crystal  space group  method  result
monoclinic Fe$_{2}$RhBr$_{8}$  Cm, monoclinic  r2SCAN+U+rVV10 shifted to the HSE06 gap  index of refraction along b at a wavelength of 589 nm 2.50; refractive index n at 18° from [100] (λ = 589 nm) 2.71; refractive index n for 589 nm light polarised at 18° to the c axis 2.97
hexagonal Ca$_{2}$La$_{3}$Si$_{3}$O$_{13}$  P6$_{3}$/m, hexagonal  r2SCAN shifted to the HSE06 gap  refractive index at 589 nm (E ⊥ c) 1.87; refractive index along the c axis at 589 nm 2.21